First-principles data

r2SCAN meta-GGA run on LaYAgZn (space group P4mm, tetragonal) finished: g(E_F) = 0.68 per eV per atom
r2SCAN meta-GGA run on ZrOsP (space group Pnma) finished: elastic stiffness constant C44 = 140 GPa, elastic stiffness constant C55 = 139 GPa, elastic stiffness constant C66 = 122 GPa